First-principles data

Formula	Symmetry	System	Method	Result
Al3GaYN5	Imm2	constrained to the InGaAl3N5 lattice	DFT (r2SCAN)	mean nearest-neighbour (NN) spacing 1.927 Å; average distance from the Y site to its 4 nearest neighbors 2.183 Å
AlInMgO4	R3m	+3% uniaxial deformation along [0001], cell otherwise fixed	DFT (r2SCAN)	mean nearest-neighbour (NN) spacing 1.967 Å; shortest Al nearest-neighbour distance 1.890 Å; longest center-to-vertex distance in the Al coordination polyhedron 1.894 Å
Ga3InNP2As	Pmm2	+3% biaxial strain in (001), no Poisson relaxation	DFT (r2SCAN)	mean nearest-neighbour (NN) spacing 2.231 Å; shortest Ga nearest-neighbour distance 1.999 Å; longest center-to-vertex distance in the Ga coordination polyhedron 2.456 Å
NiBa	P63/mmc	constrained to the BaPt lattice	DFT (r2SCAN)	mean nearest-neighbour (NN) spacing 2.985 Å; average distance from the Ni site to its 2 nearest neighbors 2.743 Å
Mg2Cd3SeTe4	R3m	+2.4% biaxial strain in the (10-10) plane, other dimensions held	hybrid DFT (HSE06)	mean nearest-neighbour (NN) spacing 2.788 Å; shortest Cd nearest-neighbour distance 2.765 Å; longest center-to-vertex distance in the Cd coordination polyhedron 2.887 Å
ZnCd2MgS4	P-42m	constrained to the MgCd2ZnSe4 lattice	DFT (r2SCAN)	mean nearest-neighbour (NN) spacing 2.530 Å; average distance from the S site to its 4 nearest neighbors 2.586 Å
Zn3Si5	R-3m	constrained to the Zn3Ga5 lattice	DFT (r2SCAN)	mean nearest-neighbour (NN) spacing 2.679 Å; average distance from the Si site to its 6 nearest neighbors 2.679 Å
GaHg2AgSe2S2	Cm	constrained to the AgHg2InSe2S2 lattice	DFT (r2SCAN)	mean nearest-neighbour (NN) spacing 2.482 Å; average distance from the Ga site to its 4 nearest neighbors 2.429 Å
Ca2SSe	P4/mmm	+1.5% biaxial strain in the (001) plane, other dimensions held	DFT (r2SCAN)	mean nearest-neighbour (NN) spacing 2.914 Å; shortest Ca nearest-neighbour distance 2.914 Å; longest center-to-vertex distance in the Ca coordination polyhedron 2.958 Å
LiSi2P3	Imm2	[001], [100] shear strain component = +2.25%	hybrid DFT (HSE06)	mean nearest-neighbour (NN) spacing 2.246 Å; shortest P nearest-neighbour distance 2.190 Å; longest center-to-vertex distance in the P coordination polyhedron 2.459 Å
VRhO4	I41md	constrained to the RhTaO4 lattice	DFT (r2SCAN)	mean nearest-neighbour (NN) spacing 1.891 Å; average distance from the V site to its 6 nearest neighbors 1.954 Å
Ga2InN3	P3m1	+2.4% biaxial strain in (0001), no Poisson relaxation	DFT (r2SCAN)	mean nearest-neighbour (NN) spacing 1.994 Å; shortest Ga nearest-neighbour distance 1.938 Å; longest center-to-vertex distance in the Ga coordination polyhedron 2.044 Å
CuAu-ordered CuInS2	-	constrained to the YCuS2 lattice	DFT (r2SCAN)	mean nearest-neighbour (NN) spacing 2.411 Å; average distance from the In site to its 6 nearest neighbors 2.921 Å
HgTe	F-43m	-1.5% uniaxial strain along [110], other dimensions held	DFT (r2SCAN)	mean nearest-neighbour (NN) spacing 2.834 Å; shortest Te nearest-neighbour distance 2.834 Å; longest center-to-vertex distance in the Te coordination polyhedron 2.836 Å
CuBeAs	R-3m	constrained to the BeCuP lattice	DFT (r2SCAN)	mean nearest-neighbour (NN) spacing 2.276 Å; average distance from the As site to its 8 nearest neighbors 2.311 Å
Ga2Zn2ScSr	P-3m1	constrained to the SrYZn2Ga2 lattice	DFT (PBEsol)	mean nearest-neighbour (NN) spacing 2.774 Å; average distance from the Sc site to its 12 nearest neighbors 2.939 Å